Simulation summary

| compound | case | theory | remark | dopant energy at the interface relative to that in bulk GaAs [eV] |
|---|---|---|---|---|
| Zn in place of Ga at the interface of Ag(110) on GaAs(110) | 0.73×10¹⁴ per cm² | DFT-r2SCAN | the reference site may not be converged; an idealized interface; this method failed its lab check on Si and Ge | -0.56 |